Calculated properties

At the transition-state theory on optB88-vdW//r2SCAN+rVV10 level, the reaction [C6H5N]H* + ZrCp(NMe2)3 → [C6H5N]Zr(C5H5)(NMe2)2* + HNMe2 (ZrCp(NMe2)3 = (cyclopentadienyl)tris(dimethylamido)zirconium) at a full inhibitor layer of aniline (bound by aniline + OH* → C6H6N* + H2O; 4.2 per nm²) on amorphous HfO₂ with 6.7×10¹⁴ OH/cm² (A = 1.19 nm², P = 10 Pa) (remark: not checked against measurements; from a constrained structure, not a true saddle; one patch of a glass that a learned potential made; the final products' energy is unknown; with estimated vibrations) shows a log10 of the net rate per site in s⁻¹ at 150 °C, for this reaction in the absence of competing ones of -37.0, a log10 of the net rate per site in s⁻¹ at 250 °C, for this reaction in the absence of competing ones of -31.0 and a log10 of the net rate per site in s⁻¹ at 350 °C, for this reaction in the absence of competing ones of -26.8.
According to r2SCAN+rVV10, the reaction C4H7O2* → C4H7O* + O* at a full inhibitor layer of butanoic acid (bound by nPrCOOH → C4H7O2* + ½ H2; 5.6 per nm²) on clean (100)-oriented TiN surface (lateral cell area: 1.78 nm²) (remark: this method missed its lab check on layers' densities and losses) has an activation barrier of 2.35 eV.
At the transition-state theory on optB88-vdW//r2SCAN+rVV10 level, the reaction AlH3(NMe3) → AlH2(NMe3)* + H* (AlH3(NMe3) = trihydrido(trimethylamine)aluminium) at a full inhibitor layer of butanethiol (bound by BuSH → C4H9S* + ½ H2; 5.7 per nm²) on Ru (0001), bare (A = 1.57 nm², P = 10 Pa) (remark: not checked against measurements; from a constrained structure, not a true saddle; other bonds change too; the inhibitors move aside, over an unknown barrier; the top may be a constrained point on the way into the layer; with estimated vibrations) shows a log10 of the net rate per site in s⁻¹ at 150 °C, for this reaction in the absence of competing ones of -26.0, a log10 of the net rate per site in s⁻¹ at 250 °C, for this reaction in the absence of competing ones of -21.1 and a log10 of the net rate per site in s⁻¹ at 350 °C, for this reaction in the absence of competing ones of -17.7.
At the transition-state theory on rev-vdW-DF2//r2SCAN+rVV10 level, the reaction O-H* + Y(MeCp)3 → O-Y(MeCp)2* + MeCpH (Y(MeCp)3 = tris(methylcyclopentadienyl)yttrium) on amorphous SiO2 with 4.1 OH per nm² (1.45 nm² cell, gas at 10 Pa) (remark: this method missed its lab check on sticking probabilities; one patch of a glass that a learned potential made; the slab has a lower form) shows an Arrhenius activation energy of the reaction from the adsorbed state at 250 °C of 0.38 eV, a log10 of the surface reaction rate constant relative to the adsorbed state, k in s⁻¹, T = 250 °C of 9.2, a log10 of the reverse rate constant in s⁻¹ at 250 °C of 5.1 and a log10 of the reactive sticking coefficient at 250 °C of -0.1.
At the rev-vdW-DF2//r2SCAN+rVV10 level, dimethylbis(methylcyclopentadienyl)hafnium adsorbed on a full inhibitor layer of (dimethylamino)trimethylsilane (bound by SiMe3(NMe2) → SiC5H14N* + ½ H2; 2.0 per nm²), less one molecule per cell, on W (110), bare (lateral cell area: 1.48 nm²) (remark: not checked against measurements) shows a molecular ΔE_ads (negative for binding) of -1.50 eV.